| Formula | Space group | Method | Remark | Barrier for holes from InP by HSE06 [eV] |
|---|---|---|---|---|
| Bi4 O11 Ta2(001) surface | P-1 | band alignment (HSE06, as a correction to r2SCAN) | about 1.2 eV less on a face of like energy | 1.94 |